DFT results

1. Sn2FeF11 in Ibam: r2SCAN+U density 4.61 g/cm³
2. PdNiP in P4/nmm: DFT-r2SCAN (remark: elastically unstable) density 8.46 g/cm³
3. La2Bi4O9 in P-3c1: DFT-r2SCAN density 8.31 g/cm³
4. HfZn2Al5 in C2/m: DFT-r2SCAN (remark: elastically unstable) density 5.57 g/cm³
5. Ba8Ca in I4/mmm: DFT-r2SCAN density 3.28 g/cm³
6. ordered Cu4Se2.5S0.5 in F-43m: DFT-r2SCAN density 6.06 g/cm³
7. TiMnIrSn in F-43m: DFT-r2SCAN density 10.8 g/cm³
8. Ba3Ca5 in Cmmm: DFT-r2SCAN density 2.48 g/cm³
9. BiIn4Au3Sr2 in P-4m2: DFT-r2SCAN density 9.00 g/cm³
10. Ba2AlTaS6 in R-3m: DFT-r2SCAN density 4.86 g/cm³
11. MoW2Se2S4 in P3m1: r2SCAN+rVV10 density 7.10 g/cm³
12. Mn6NbTi5 in Immm: DFT-r2SCAN density 6.67 g/cm³
13. Ba2Sr3Mg2 in Cmmm: DFT-r2SCAN density 2.86 g/cm³
14. AuYBaTe2Se in Cmcm: r2SCAN+rVV10 density 7.08 g/cm³
15. ZrHf2Sc6 in P-6m2: DFT-r2SCAN density 5.48 g/cm³
16. CrTi3Sn2P6O24 in R3: r2SCAN+U density 3.54 g/cm³
17. TiBaGeO5 in C2/c: DFT-r2SCAN (remark: elastically unstable) density 5.15 g/cm³
18. Au4Sr2Ge3Sb in P-4m2: DFT-r2SCAN density 9.57 g/cm³
19. AlCrNbO6 in P42nm: r2SCAN+U density 4.94 g/cm³
20. Zn2Cu2Sr3Sb4 in P-3m1: r2SCAN+rVV10 density 5.81 g/cm³
21. Sn2Al2Y in Cmcm: DFT-r2SCAN (remark: elastically unstable) density 5.70 g/cm³
22. ordered Ba0.5Sr0.5Mg3 in Amm2: DFT-r2SCAN density 2.40 g/cm³
23. GaIrTiSc in P4mm: DFT-r2SCAN (remark: elastically unstable) density 8.88 g/cm³
24. SnCu3F8 in C222: DFT-r2SCAN density 4.46 g/cm³